r2SCAN + spin-orbit coupling gives Ni₂Co [C2/m] a theoretical (BH)_max of 282 kJ/m³.